Computed values

crystal	space group	case	theory	remark	ΔE_sub [eV]
matlockite-type CaHCl	-	bromine dopant on a chlorine site (Br_Cl), 1/16 substitution	r²SCAN	-	0.58
tetragonal TaP	I41md	tellurium dopant on a phosphorus site (Te_P), 1/18 substitution	r²SCAN	-	2.90
tetragonal Mg4CuGa	I422	cadmium dopant on a magnesium site (Cd_Mg), 1/16 substitution	TM	doubtful: it includes the strain energy of another functional's geometry	0.05
IrAs3	Im-3	Ni substituting for Ir, 1 in 8	HSE	doubtful: it includes the strain energy of another functional's geometry	2.16
orthorhombic BaNb4O6	Cmmm	carbon dopant on an oxygen site (C_O) (4-fold site), 1/18 substitution	r2SCAN+D3(BJ)	doubtful: it includes the strain energy of another functional's geometry	5.07
Hf3Zn3N	Fd-3m	Ta substituting for Hf, 1 in 12	vdW-DF2	doubtful: it includes the strain energy of another functional's geometry	0.66
BiSb3Se6	P21/m	Br substituting for Se (site 4 of 6), 1 in 24	HSE	doubtful: it includes the strain energy of another functional's geometry	0.27
tetragonal Ca2Pd9Bi	P4/mmm	platinum dopant on a palladium site (Pt_Pd) (site 1 of 4), 1/18 substitution	HSE	-	0.32
monoclinic GeSiN2O	Pc	phosphorus dopant on a nitrogen site (P_N) (site 1 of 4), 1/16 substitution	GGA-PBEsol	doubtful: the cell isn't fully relaxed	3.40
CdGeTeO6	P312	N substituting for O, 1 in 18	HSE	doubtful: it includes the strain energy of another functional's geometry	4.55
Sc3Pd2	R-3	W substituting for Sc (10-fold site), 1 in 18	r2SCAN-L	doubtful: it includes the strain energy of another functional's geometry	2.52
IrN2	P21/c	Ag substituting for Ir, 1 in 16	SevenNet-l3i5 (machine-learned potential)	-	1.35
cubic TaCoCuAl	F-43m	iridium dopant on a cobalt site (Ir_Co), 1/8 substitution	PET-OMat-S (machine-learned potential)	-	-0.77
Zr4CN3	P4/mmm	Ge substituting for C, 1 in 4	LDA	doubtful: it includes the strain energy of another functional's geometry	3.87
theta-TaN	P-6m2	barium dopant on a tantalum site (Ba_Ta), 1/18 substitution	optB88-vdW	doubtful: it includes the strain energy of another functional's geometry	8.44
rhombohedral SrAu2Cu	R-3m	nickel dopant on a copper site (Ni_Cu), 1/8 substitution	r2SCAN+rVV10	-	0.43